Calculated properties

rock-salt MgSe (Fm-3m), +3.6% uniaxial strain along [001] | LDA (remark: without LO-TO splitting) | maximum zone-center phonon frequency (no LO-TO splitting) 213 cm⁻¹
HfCoAl5 (P4/mmm) | PBEsol | ρ(300 K) 10.6 μΩ-cm
C₂Si₃ (Cm) | LAK | density of electronic states g(E) within roughly 0.4 eV on either side of the Fermi level 0.200 states/eV per atom
Mo2SnPb3 (Fmm2) | PET-OMat-S (machine-learned potential) | polycrystalline transverse sound velocity 2.119 km/s | Debye temperature derived from elastic moduli 247.8 K
PbCd2ZnSe4 (Pm), +2.4% biaxial strain in the (001) plane | HSE06 | calculated direct band gap 2.013 eV | energy relative to the unstrained structure 4.221 meV per atom | half-trace of the in-plane stress tensor (compression negative) 0.911 GPa
Sc₂TeS (P6₃/mmc), -1.2% biaxial strain in the (0001) plane | HSE06 | calculated bandgap 0.00 eV
potassium cadmium yttrium fluoride KCdYF₆ (P312) | r2SCAN+D3(BJ)-ATM+SOC | ΔEf -3.42 eV/atom
zirconium tantalum silicide ZrTaSi (I4/mmm) | r2SCAN+D3(BJ) | density of electronic states g(E) within roughly 0.2 eV on either side of the Fermi level 0.468 states/eV per atom